First-principles data

(010)-oriented orthorhombic MnNiGe surface, 3.6 Å thick film
functional: PBEsol+DMFT
largest screened d-shell local moment in the paramagnetic phase: 3.828 Bohr magnetons
maximum instantaneous local moment of a d shell: 3.927 Bohr magnetons

(110)-oriented MoRh<sub>3</sub>Zn<sub>2</sub> surface (P4/mmm, No. 123), 4.0 Å thick film
functional: PBEsol+DMFT
largest screened d-shell local moment in the paramagnetic phase: 0.192 Bohr magnetons
maximum instantaneous local moment of a d shell: 1.806 Bohr magnetons
effective mass enhancement: 1.216

Heusler MnFe<sub>2</sub>Si
functional: PBEsol+DMFT
largest screened d-shell local moment in the paramagnetic phase: 2.698 Bohr magnetons
maximum instantaneous local moment of a d shell: 3.037 Bohr magnetons

DyTiGe, (001) film, t ≈ 8 Å, outermost Dy atoms replaced with Sc
functional: PBEsol+DMFT
largest screened d-shell local moment in the paramagnetic phase: 0.354 Bohr magnetons
maximum instantaneous local moment of a d shell: 1.665 Bohr magnetons
effective mass enhancement: 1.320

MnCoSi<sub>2</sub> (C2/m, No. 12)
functional: PBEsol+DMFT
largest screened d-shell local moment in the paramagnetic phase: 0.075 Bohr magnetons
maximum instantaneous local moment of a d shell: 1.713 Bohr magnetons
effective mass enhancement: 1.208

RuNiGaAl (Pmmm, No. 47), v<sub>Ga</sub>[0] defect, 32-atom simulation cell
functional: PBEsol+DMFT
largest screened d-shell local moment in the paramagnetic phase: 0.045 Bohr magnetons
maximum instantaneous local moment of a d shell: 1.396 Bohr magnetons

Cr<sub>2</sub>Ir<sub>3</sub>Rh<sub>9</sub>Pd<sub>2</sub> (Fmm2, No. 42)
functional: PBEsol+DMFT
largest screened d-shell local moment in the paramagnetic phase: 0.961 Bohr magnetons
maximum instantaneous local moment of a d shell: 2.321 Bohr magnetons
effective mass enhancement: 1.360

MnCuPt<sub>8</sub>Pd<sub>6</sub> (Cmmm, No. 65)
functional: PBEsol+DMFT
largest screened d-shell local moment in the paramagnetic phase: 3.752 Bohr magnetons
maximum instantaneous local moment of a d shell: 3.868 Bohr magnetons

Ca<sub>2</sub>Co<sub>3</sub>O<sub>8</sub> (C2/m, No. 12)
functional: PBEsol+DMFT
largest screened d-shell local moment in the paramagnetic phase: 0.981 Bohr magnetons
maximum instantaneous local moment of a d shell: 1.558 Bohr magnetons

D022 niobium trialuminide, Ge<sub>Al</sub> defect (site 2 of 2), 1 out of 27
functional: PBEsol+DMFT
largest screened d-shell local moment in the paramagnetic phase: 0.064 Bohr magnetons
maximum instantaneous local moment of a d shell: 1.700 Bohr magnetons

orthorhombic Ba2SiO4 (Pnma), Cr substituting for Si, 1 in 4
functional: PBEsol+DMFT
largest screened d-shell local moment in the paramagnetic phase: 1.840 Bohr magnetons
maximum instantaneous local moment of a d shell: 2.215 Bohr magnetons

Nb<sub>2</sub>V<sub>2</sub>N<sub>5</sub> (Cm, No. 8)
functional: PBEsol+DMFT
largest screened d-shell local moment in the paramagnetic phase: 0.395 Bohr magnetons
maximum instantaneous local moment of a d shell: 1.732 Bohr magnetons
effective mass enhancement: 1.391

Cu<sub>3</sub>VS<sub>2</sub>Te<sub>2</sub> (Cmm2, No. 35), Va<sub>Cu</sub>[0] defect (site 1 of 2), 32-atom simulation cell
functional: PBEsol+DMFT
largest screened d-shell local moment in the paramagnetic phase: 0.053 Bohr magnetons
maximum instantaneous local moment of a d shell: 1.796 Bohr magnetons

La<sub>3</sub>Cu<sub>2</sub>BiO<sub>8</sub> (P4mm, No. 99)
functional: PBEsol+DMFT
largest screened d-shell local moment in the paramagnetic phase: 0.368 Bohr magnetons
maximum instantaneous local moment of a d shell: 0.911 Bohr magnetons

MnFeCo2Ni4 (P4mm)
functional: PBEsol+DMFT
largest screened d-shell local moment in the paramagnetic phase: 3.417 Bohr magnetons
maximum instantaneous local moment of a d shell: 3.606 Bohr magnetons

Sc<sub>4</sub>CoZnGa<sub>2</sub> (R-3m, No. 166), Zn<sub>Co</sub>[0] defect, 32-atom simulation cell
functional: PBEsol+DMFT
largest screened d-shell local moment in the paramagnetic phase: 0.742 Bohr magnetons
maximum instantaneous local moment of a d shell: 1.594 Bohr magnetons

Ag<sub>2</sub>Cr<sub>3</sub>TaS<sub>8</sub> (P2/m, No. 10), v<sub>Cr</sub>[0] defect (site 1 of 2), 28-atom simulation cell
functional: PBEsol+DMFT
remark: not the ground state
largest screened d-shell local moment in the paramagnetic phase: 3.061 Bohr magnetons
maximum instantaneous local moment of a d shell: 3.300 Bohr magnetons

TiAl (R-3m)
functional: PBEsol+DMFT
largest screened d-shell local moment in the paramagnetic phase: 0.192 Bohr magnetons
maximum instantaneous local moment of a d shell: 1.666 Bohr magnetons
effective mass enhancement: 1.150

Ni<sub>2</sub>SbTe<sub>3</sub> (P-3m1, No. 164)
functional: PBEsol+DMFT
largest screened d-shell local moment in the paramagnetic phase: 0.112 Bohr magnetons
maximum instantaneous local moment of a d shell: 1.006 Bohr magnetons

Sr<sub>2</sub>MoAlO<sub>6</sub> (Fm-3m, No. 225)
functional: PBEsol+DMFT
largest screened d-shell local moment in the paramagnetic phase: 0.634 Bohr magnetons
maximum instantaneous local moment of a d shell: 1.663 Bohr magnetons

trivanadium tetrasulfide (P6<sub>3</sub>/m, No. 176)
functional: PBEsol+DMFT
largest screened d-shell local moment in the paramagnetic phase: 0.433 Bohr magnetons
maximum instantaneous local moment of a d shell: 1.886 Bohr magnetons

RhPd<sub>7</sub> (Fm-3m, No. 225), Pt<sub>Rh</sub> defect, 1 out of 4
functional: PBEsol+DMFT
largest screened d-shell local moment in the paramagnetic phase: 0.312 Bohr magnetons
maximum instantaneous local moment of a d shell: 1.307 Bohr magnetons

CrMn2Si (P4/mmm), (110) surface, 7.9 Å film
functional: PBEsol+DMFT
largest screened d-shell local moment in the paramagnetic phase: 1.023 Bohr magnetons
maximum instantaneous local moment of a d shell: 2.267 Bohr magnetons
effective mass enhancement: 1.798

CaLaCo<sub>4</sub> (F-43m, No. 216), Co<sub>Ca</sub>[0] defect, 24-atom simulation cell
functional: PBEsol+DMFT
largest screened d-shell local moment in the paramagnetic phase: 1.716 Bohr magnetons
maximum instantaneous local moment of a d shell: 1.894 Bohr magnetons

D03 triiron aluminide, Ag<sub>Al</sub> defect, 25% Ag doping
functional: PBEsol+DMFT
largest screened d-shell local moment in the paramagnetic phase: 2.267 Bohr magnetons
maximum instantaneous local moment of a d shell: 2.579 Bohr magnetons

SrVP<sub>2</sub>O<sub>8</sub> (C2/m, No. 12), Va<sub>Sr</sub>[0] defect, 48-atom simulation cell
functional: PBEsol+DMFT
largest screened d-shell local moment in the paramagnetic phase: 1.001 Bohr magnetons
maximum instantaneous local moment of a d shell: 1.608 Bohr magnetons

α-boron (R-3m, No. 166), Co<sub>B</sub> defect (7-fold site), 1 out of 48
functional: PBEsol+DMFT
largest screened d-shell local moment in the paramagnetic phase: 0.000 Bohr magnetons
maximum instantaneous local moment of a d shell: 1.325 Bohr magnetons

SrNbO<sub>3</sub> (R-3m, No. 166)
functional: PBEsol+DMFT
largest screened d-shell local moment in the paramagnetic phase: 0.182 Bohr magnetons
maximum instantaneous local moment of a d shell: 1.493 Bohr magnetons
effective mass enhancement: 1.222

ordered Ta<sub>0.875</sub>Nb<sub>0.125</sub>N (P-6m2, No. 187)
functional: PBEsol+DMFT
largest screened d-shell local moment in the paramagnetic phase: 0.000 Bohr magnetons
maximum instantaneous local moment of a d shell: 1.567 Bohr magnetons
effective mass enhancement: 1.010

TiNb2V (F-43m), (110) surface, 4.5 Å film
functional: PBEsol+DMFT
largest screened d-shell local moment in the paramagnetic phase: 1.116 Bohr magnetons
maximum instantaneous local moment of a d shell: 2.223 Bohr magnetons
effective mass enhancement: 1.552

Co3Si (Cmcm), (001) surface, 5.5 Å film
functional: PBEsol+DMFT
largest screened d-shell local moment in the paramagnetic phase: 1.512 Bohr magnetons
maximum instantaneous local moment of a d shell: 1.826 Bohr magnetons
effective mass enhancement: 3.166

Co<sub>2</sub>PtNiAl<sub>2</sub> (P4mm, No. 99)
functional: PBEsol+DMFT
largest screened d-shell local moment in the paramagnetic phase: 0.728 Bohr magnetons
maximum instantaneous local moment of a d shell: 1.546 Bohr magnetons
effective mass enhancement: 1.809